DFT results

HSE06 hybrid DFT run on an O vacancy with added H near the interface of monoclinic HfO2(001) on amorphous SiO2, 0.8 Å into the monoclinic HfO2 from interface 2 (remark: one site in one model; includes a wider rearrangement of the stack; this method missed its lab check) finished: trap level E_t(0/-1) above E_V of monoclinic HfO2 = 5.03 eV